According to r²SCAN + transition-state theory, two H trapped at one O vacancy in amorphous In–Ga–O with an In:Ga cation ratio of 1:1 (averaged across sites) (remark: a learned potential made the glass; not checked against measurements; leaves out hops that are too fast for the theory, which lowers the mean) has a log10 rate constant (s⁻¹) at 100 °C for M–H → M′–H transfer over the lowest barrier, q = 0 of -2.8, a log10 rate constant (s⁻¹) at 250 °C for M–H → M′–H transfer over the lowest barrier, q = 0 of 1.7 and a log10 rate constant (s⁻¹) at 400 °C for M–H → M′–H transfer over the lowest barrier, q = 0 of 4.2.
According to hybrid DFT (HSE06), a Cd dopant on a Sn site (Cd_Sn) in cassiterite (SnO2) (charge-state-specific ground-state geometry) (remark: the supercell may bias an open shell's anisotropy; not checked against measurements) has a P_min (q = 0), lowest principal value of the elastic dipole tensor Pij (P > 0 for expansion) of 4.3 eV, an intermediate eigenvalue of the elastic dipole tensor in charge state 0 (positive for lattice expansion) of 4.9 eV and a largest eigenvalue of the defect force-dipole tensor at charge 0 (positive when the defect expands the lattice) of 7.7 eV.